Calculated properties

orthorhombic Sb<sub>2</sub>Se<sub>3</sub> was studied in a photodiode's simulation (drift-diffusion, with HSE06's gap and AMSET on r2SCAN's bands), where its PD bandwidth equals 1.80 GHz, its efficiency-bandwidth product equals 1.80 GHz, its saturation photocurrent density equals 662.4 A/cm² and its quantum efficiency η at λ = 780 nm equals 100 %. Within r²SCAN, orthorhombic BaSi (space group Cmcm) is found to have a K<sub>0</sub> of 35 GPa. tetragonal Ta<sub>4</sub>SrO<sub>6</sub> (space group P4/mmm) was studied in r²SCAN, where its current spin polarisation (positive for majority spin) equals 0.00 %, its lowest plasma frequency ω<sub>p</sub> along any direction equals 2.87 eV, its plasma frequency maximized over polarization directions equals 3.49 eV, its resistivity × mean free path (ρλ) equals 26.3 10⁻¹⁶ Ω m², its resistivity–mean free path product along the most favorable axis equals 25.1 10⁻¹⁶ Ω m² and its ρ<sub>0λ</sub> along the worst transport axis equals 29.0 10⁻¹⁶ Ω m². Y3AuO (space group Cmcm) was studied in Boltzmann equation in r2SCAN+rVV10, where its wave-like tunneling fraction of the lattice thermal conductivity at room temperature from the Boltzmann transport equation with r2SCAN equals 5.44 % and its mean fractional phonon linewidth at room temperature from r²SCAN Boltzmann transport calculations equals 2.48 %. Within r2SCAN's bands fitted to HSE06's (with spin-orbit coupling), chalcopyrite CuBSe2 (space group I-42d) is found to have a bandgap of the input band structure (HSE06 with SOC) of 2.33 eV. rhombohedral ordered Zr<sub>0.5</sub>Ti<sub>0.5</sub>C (space group R-3m) was studied in anisotropic Eliashberg theory in r2SCAN, where its anisotropic Migdal–Eliashberg critical temperature T<sub>c</sub> (r²SCAN, SOC-corrected where applicable) equals 0.0 K. cubic Al<sub>5</sub>ZnO<sub>8</sub> (space group F-43m) was studied in r²SCAN, where its K<sub>0</sub> equals 202 GPa. Within r²SCAN, cubic Cu<sub>6</sub>DyO<sub>8</sub>Cl (space group Fm-3m) is found to have a mean atomic volume of 12 Å3/atom. The (210) surface plane of cubic Zn<sub>3</sub>Fe<sub>13</sub> (space group Pm-3m) was studied in r²SCAN, where its surface energy σ equals 2.3 J/m2. orthorhombic SnZrTe<sub>4</sub> (space group Cmc2<sub>1</sub>) was studied in r2SCAN+rVV10, where its lattice thermal conductivity along the most conductive direction at room temperature (BTE, r2SCAN) equals 5.93 W m-1 K-1. Within r2SCAN with independent particles and HSE06's gap, at 589 nm, tetragonal ZrSiO<sub>4</sub> (space group I4<sub>1</sub>/amd) (gap: HSE06, wavelength: 589, thickness: 500) is found to have an index of refraction at λ = 589 nm (if hν is below the direct bandgap) of 1.913 and a birefringence at 589 nm (if below the direct band gap) of 0.059. Within r2SCAN+rVV10, harmonic, La5Zn2O2 (space group Ima2) is found to have a single-axis r.m.s. atomic displacement √⟨u²⟩ of Zn at T = 298 K (r2SCAN meta-GGA) of 0.142 Å.